Computed values

Task: estimate the r2SCAN meta-GGA result for VMn4Ga (space group C2/m) (remark: metallic, and in good metals electrons carry most of the heat).
Answer: B/G 1.50, compressional wave velocity 5.10 km s⁻¹, shear wave velocity 3.03 km s⁻¹, mean sound speed 3.36 km s⁻¹, TD 411 K and amorphous limit of the lattice thermal conductivity 1.1 W m-1 K-1

Task: estimate the r2SCAN meta-GGA result for P2PdSc6Se3 (space group C2/m).
Answer: shear modulus μ 49.0 GPa, Young's modulus of elasticity 125 GPa, ν 0.27, volumetric mass density 4.71 g cm⁻³, bulk modulus 90.2 GPa and elastic anisotropy (universal index) 0.64

Q: What does r2SCAN+rVV10 give for BrIORb4 (space group Cmcm)?
A: The hole effective mass along the a axis is 0.97 mₑ and the effective mass of holes in the c direction is 1.0 mₑ.

Q: What does r2SCAN meta-GGA give for Li2ScPuO6 (space group R3)?
A: The n-type DOS effective mass is 13 mₑ, the NC (300 K) is 1.2e+21 cm^-3, the energy offset of the next same-spin conduction band is 0.02 eV, the effective hole mass is 2.8 mₑ, the valence band DOS mass is 8.8 mₑ and the valence-band effective DOS at 300 K is 6.6e+20 cm^-3.

Q: What does HSE06 hybrid DFT give for I5K2Li3 (space group C2/m)?
A: The calculated Eg (direct) is 5.01 eV, the calculated band gap including spin-orbit coupling is 4.71 eV and the calculated Eg^dir (with SOC) is 4.71 eV.

Q: What does r2SCAN+rVV10 give for LuNaPo2 (space group R-3m)?
A: The Lu–Po nearest-neighbor distance is 3.11 Å and the Na–Po nearest-neighbor distance is 3.27 Å.

Q: What does r2SCAN meta-GGA give for Ge4Ni3PdSr2 (space group P-4m2)?
A: The Sr 4d contribution to N(EF) in states per eV per Sr atom is 0.42, the Ni 3d contribution to N(EF) in states per eV per Ni atom is 0.60, the Pd 4d contribution to N(EF) in states per eV per Pd atom is 0.33, the Ge 4s contribution to N(EF) in states per eV per Ge atom is 0.037 and the Ge 4p contribution to N(EF) in states per eV per Ge atom is 0.46.

Task: estimate the r2SCAN meta-GGA result for NbO3Ra (space group Pm-3m).
Answer: main component Vzz of the EFG tensor at Ra 0.00 ×10²¹ V/m², main component Vzz of the EFG tensor at Nb 0.00 ×10²¹ V/m², main component Vzz of the EFG tensor at O 1.63 ×10²¹ V/m², electric field gradient asymmetry η at the oxygen nucleus 0.00, size of the O NMR quadrupolar coupling CQ 1.01 MHz and highest zero-field quadrupole resonance frequency of the O nuclei 0.302 MHz

Q: What does r2SCAN meta-GGA give for Ca2Mn2NP2 (space group C2/m)?
A: The shear modulus μ is 45.5 GPa, the Young's modulus of elasticity is 112 GPa, the ν is 0.23, the volumetric mass density is 3.70 g cm⁻³, the bulk modulus is 70.1 GPa and the elastic anisotropy (universal index) is 0.31.

Q: What does r2SCAN meta-GGA give for Cr3Ga (space group Fm-3m)?
A: The R(450 nm) is 50 %, the R(550 nm) is 43 %, the R(633 nm) is 45 % and the R(650 nm) is 45 %.

Q: What does r2SCAN meta-GGA give for Ti4NbN4 (space group I4/m) (remark: metallic, and in good metals electrons carry most of the heat)?
A: The electronic thermal conductivity κe at 300 K estimated using the Wiedemann-Franz law is 19 W m-1 K-1, the B/G is 1.71, the compressional wave velocity is 8.93 km s⁻¹, the shear wave velocity is 5.12 km s⁻¹, the mean sound speed is 5.69 km s⁻¹, the TD is 769 K and the amorphous limit of the lattice thermal conductivity is 2.2 W m-1 K-1.

Task: estimate the r2SCAN meta-GGA result for CoGa3Sm8 (space group P63mc) (remark: 4f levels left out).
Answer: volumetric mass density 7.68 g cm⁻³ and μ_net without 4f moments 0.00 μB per formula unit

Task: estimate the r2SCAN meta-GGA result for strontium (space group R-3m).
Answer: bare Drude plasma energy 2.00 eV, unscreened plasma energy (minimum over polarisation directions) 1.89 eV, lowest-energy plasmon 4.46 eV, energy width of the transparent range above the plasmon 0.80 eV, localised surface plasmon Q factor (−ε1/ε2) for 633 nm light 0.80 and solar absorptance of an opaque sample 40 %

Q: What does r2SCAN+U+rVV10 give for CrI6Y (space group C2)?
A: The electron effective mass at 7° from [101] is 1.1 mₑ, the electron effective mass along the b axis is 3.1 mₑ and the electron effective mass at 7° from [10−1] is 11 mₑ.

Q: What does r2SCAN meta-GGA give for Co4Sc5Zr (space group P4/mmm)?
A: The atomic volume is 17.2 Å³ per atom.

Q: What does r2SCAN meta-GGA give for In5Mg7 (space group C2/m)?
A: The C46 is -3.6 GPa.

Q: What does r2SCAN meta-GGA give for AuNiPdZn (space group F-43m)?
A: The interband imaginary permittivity ε″ at 0.5 eV is 86, the interband imaginary permittivity ε″ at 0.75 eV is 39, the interband imaginary permittivity ε″ at 1 eV is 28, the interband imaginary permittivity ε″ at 1.25 eV is 21, the interband imaginary permittivity ε″ at 1.5 eV is 16 and the interband imaginary permittivity ε″ at 2 eV is 16.

Q: What does r2SCAN+rVV10 give for CsH6Li2N3 (space group Cmcm)?
A: The C44 is 6.3 GPa, the C55 is 0.2 GPa and the C66 is 14.8 GPa.

Q: What does r2SCAN meta-GGA give for InNiRu2Sc4 (space group R-3m)?
A: The product of resistivity and electron mean free path along the least favourable axis is 20.2 ×10⁻¹⁶ Ω m².

Task: estimate the r2SCAN+rVV10 result for AcNa2NdTe4 (space group P2/m).
Answer: mh* (⊥ bc plane) 0.47 mₑ, effective mass of holes in the c direction 1.7 mₑ and b-axis hole mass mh,b 1.7 mₑ

Task: estimate the r2SCAN meta-GGA result for Nb12WSn3 (space group Pmmm).
Answer: interband imaginary permittivity ε″ at 3 eV 19 and interband imaginary permittivity ε″ at 5 eV 11

Q: What does r2SCAN meta-GGA give for CuP2Sr (space group Cmcm)?
A: The 3d-projected electron count per Cu site in the occupied bands is 9.7, the occupied Cu 3d band centre relative to EF is -3.59 eV, the 3p-projected electron count per P site in the occupied bands is 4.0 and the occupied P 3p band centre relative to EF is -3.53 eV.

Task: estimate the r2SCAN meta-GGA result for Mg3Pd12Sn (space group P4/mmm).
Answer: C11 181 GPa, C12 128 GPa, C13 136 GPa, C33 175 GPa, C44 69.9 GPa and C66 67.0 GPa

Task: estimate the r2SCAN meta-GGA result for B2LaN2Ni2Y (space group P4mm).
Answer: mean interband ε″ (800–2500 nm) 15

Q: What does r2SCAN+rVV10 give for Ag2Ba2S2Se (space group C2/m)?
A: The atomic volume is 28.0 Å³ per atom.

Task: estimate the r2SCAN meta-GGA result for BaGe3Ni (space group I4mm).
Answer: lightness in the CIE L*a*b* color space 78, a* coordinate in CIELAB color space -1, CIE 1976 b* coordinate 3 and colour coordinate C* (CIELAB) 3

Q: What does HSE06 hybrid DFT give for AgMn2S4 (space group Fd-3m)?
A: The calculated band gap is 0.00 eV.

Q: What does r2SCAN meta-GGA give for ClO4Sb2Tb (space group P4/mmm) (remark: 4f levels left out)?
A: The energy above hull (E_hull) is 0.0 meV atom⁻¹, the volumetric mass density is 6.63 g cm⁻³ and the formation energy E_f calculated with spin–orbit coupling (SOC) is -2.196 eV atom⁻¹.

Q: What does r2SCAN+rVV10 give for Cl6GeMgTl2 (space group R-3)?
A: The formation energy per atom is -1.43 eV atom⁻¹.

Q: What does r2SCAN+rVV10 give for MgSb (space group Pbca)?
A: The first-order pressure coefficient of the electronic gap is 2.2 meV/GPa, the calculated volumetric deformation potential of the energy gap is -0.09 eV, the calculated dE_g^dir/d ln V is -0.30 eV and the bulk modulus is 41.6 GPa.

Q: What does r2SCAN+rVV10 give for double perovskite cesium sodium lanthanum chloride?
A: The incompressibility is 23 GPa.

Task: estimate the r2SCAN meta-GGA result for Cu4Nb5Si4 (space group I4/m).
Answer: average QTAIM charge of Nb 0.90 e, average QTAIM charge of Cu -0.28 e and average QTAIM charge of Si -0.84 e